First-principles data

amorphous Al2O3 with 7.2 OH per nm², reaction O-H* + SiH3Me → O-SiH2Me* + H2 (SiH3Me = methylsilane), 1.11 nm² cell / rev-vdW-DF2//r2SCAN+rVV10 (remark: r2SCAN+rVV10 missed its lab check on barriers; a higher saddle may lie on the way; includes a surface proton's move; one patch of a glass that a learned potential made; other bonds change too; the slab has a lower form) / ΔE‡ (from the adsorbed state): 0.79 eV
Si(110) at 1 ML H coverage (one H on every top-layer Si), reaction GeH4 → GeH3* + H* (opening one of the surface's Si-Si bonds), 1.25 nm² cell / r2SCAN+rVV10 (remark: this method missed its lab check on barriers) / ΔE‡ (from the adsorbed state): 2.51 eV / ΔE_TS (vs. separated reactants): 2.36 eV
amorphous Si2N2O with 1.7 NH2, 3.4 OH and 3.4 NH per nm², etch step (*NH)2(*O)Si(OH) + HF(g) + H2O(g) → (*NH)(*O)SiF(OH) + *NH2 + H2O(g) (HF breaking the Si-N back bond, with H2O as the proton's relay), at the Si that starts bonded to O at 1.62, O at 1.66, N at 1.70 and N at 1.73 Å, whose 1.73 Å bond breaks, 1.18 nm² cell / r2SCAN+rVV10 (remark: this method missed its lab check on barriers; its edge-sharing tetrahedra may be unusually reactive; one patch of a glass that a learned potential made; one site of one small amorphous model; the surface is metastable, as it has a lower form) / intrinsic activation barrier (referenced to the adsorbed reactants): 1.04 eV / transition state energy E_TS referenced to the free reactants: -0.41 eV / activation energy of the reverse reaction starting from the adsorbed products: 1.52 eV
Si0.5Ge0.5(100) 2×1 with a single H bonded to each dimer atom, etch step (*Ge)2(*SiH)GeH + HCl(g) → (*Ge)2GeHCl + *SiH2 (HCl breaking the Ge-Si dimer bond), 1.22 nm² cell / HSE06-D3(BJ)//r2SCAN+rVV10 (remark: r2SCAN+rVV10 missed its lab check on barriers; one random arrangement of the alloy) / ΔE‡ relative to the adsorbed state: 1.41 eV / apparent activation barrier relative to the separated reactants: 1.23 eV / backward reaction barrier: 1.95 eV / max_(i<j) (E_j − E_i) along the reaction path: 1.41 eV
otherwise hydrogen-terminated 4H-SiC(0001) surface with steps one bilayer high, reaction PH3(g) → PH2* + H* (dissociative adsorption) at two neighbouring atoms of a step's edge (bare C and bare C), 2.62 nm² cell / RPBE//r2SCAN+rVV10 (remark: r2SCAN+rVV10 missed its lab check on barriers; a spin crossing wasn't calculated) / transition-state energy relative to the adsorbed state: 0.08 eV / relative energy of the transition state (zero = separated reactants): -0.71 eV / backward reaction barrier: 2.05 eV
hydroxylated ZnO (wurtzite) (0001), 5.6 bridging OH/nm^2, reaction O-ZnEt* → O-ZnH* + CH2=CH2 (β-hydride elimination; following O-H* + ZnEt2 → O-ZnEt* + C2H6; the grafted Zn is bonded to one O and one OH of the surface), 1.08 nm² cell / RPBE//r2SCAN+rVV10 (remark: not checked against measurements; the polar slab has an unscreened field) / energy barrier: 1.77 eV / reverse reaction barrier relative to the adsorbed product state: 0.72 eV
hydroxylated monoclinic ZrO2(001), with 7.5 bridging OH per nm², reaction O-H* + AlEt3 → O-AlEt2* + C2H6 (first ligand exchange), 1.07 nm² cell / r2SCAN+rVV10 (remark: this method missed its lab check on barriers) / transition-state energy relative to the adsorbed state: 0.29 eV / relative energy of the transition state (zero = separated reactants): -1.63 eV / reverse reaction barrier relative to the adsorbed product state: 1.20 eV / overall reaction barrier, maximum energy rise from any state to a subsequent state, including product desorption: 0.34 eV
HfO2 in the amorphous state, reaction Hf-O + CH3OH → Hf-OCH3 + H-O of one molecule with one Hf-O bond, at one 2.2 Å bond picked as typical, with the attacked Hf bonded to 8 O, and the leaving O to 3 Hf at angles of 103° and 144° to the bond / rev-vdW-DF2 on r2SCAN+rVV10 geometries (remark: barely checked against measurements; a learned potential made the glass; other bonds change too; probably about 0.2 eV too low, to judge by coupled cluster on molecules; the search is unsure in glasses with a metal; includes the molecule's move from another atom, where it may react more easily; the attacked bond doesn't fully break) / E_act with respect to the molecule's most favorable state next to the bond: 1.96 eV